Simulation summary

[harmonic transition-state theory on r2SCAN+rVV10//rev-vdW-DF2] HCOOH* → HCOO* + H* step on iridium(111) carrying 2.5 preadsorbed N,N'-dimethylacetamidinate (Me-amd) ligands per nm², 1.61 nm² cell, Me-amd: N,N'-dimethylacetamidinate (remark: the same calculation in rev-vdW-DF2 missed its lab check on clean surfaces' barriers; the barrier may be too high, as the path starts above the reactants' lowest state; any barrier to entering the layer is left out): decadic logarithm of the reactive sticking coefficient at 300 °C in the absence of blocking by the layer = 0.0
[harmonic transition-state theory on r2SCAN+rVV10//rev-vdW-DF2] the reaction HCOOH* → COOH* + H* on Mo(321) precovered with 6.3 Br per nm², 1.11 nm² cell (remark: the same calculation in rev-vdW-DF2 missed its lab check on clean surfaces' barriers; any barrier to entering the layer is left out): decadic logarithm of the reactive sticking coefficient at 300 °C in the absence of blocking by the layer = 0.0
[harmonic transition-state theory on RPBE//rev-vdW-DF2] H2O2* → OOH* + H* on Rh(111) already carrying 3.0 × 10¹⁴ CH2CHCH2/cm², slab area 1.01 × 10⁻¹⁴ cm² per cell (remark: any barrier to entering the layer is left out; may be too fast, as any rise to the separated fragments isn't counted; a reactant or product has no intact minimum): decadic logarithm of the reactive sticking coefficient at 300 °C in the absence of blocking by the layer = -9.3
[harmonic transition-state theory on r2SCAN+rVV10//rev-vdW-DF2] reaction Ru(acac)2(CO)2* → Ru(acac)2(CO)* + CO* on Ru(10-15) precovered with 1.2 acac per nm², 1.69 nm² cell, acac: acetylacetonate (remark: the same calculation in rev-vdW-DF2 missed its lab check on clean surfaces' barriers; any barrier to entering the layer is left out; may be too fast, as any rise to the separated fragments isn't counted): decadic logarithm of the reactive sticking coefficient at 300 °C in the absence of blocking by the layer = 0.0